When the reaction Si3H8(g) → Si3H7* + H* (dissociative adsorption) at the two atoms of one dimer (bare Si and bare Si) on otherwise passivated Si(001)-(2×1):Cl surface (A_cell = 2.36 nm²) is calculated with r²SCAN+rVV10, the length of the new Si-Si bond in the product is 2.36 Å and the length of the new H-Si bond in the product is 1.49 Å.
When the reaction SiH2Cl2(g) + H* → SiH2Cl* + HCl(g) (exchange with a surface group; the molecule's Si atom gives one of its own H atoms to the leaving group, and takes the surface's) at a surface Si atom on hydrogen-terminated 4H-SiC(11-20) surface (A_cell = 1.07 nm²) is calculated with r²SCAN+rVV10, the length of the new Si-Si bond in the product is 2.37 Å and the length of the new Si-H bond in the product is 1.48 Å.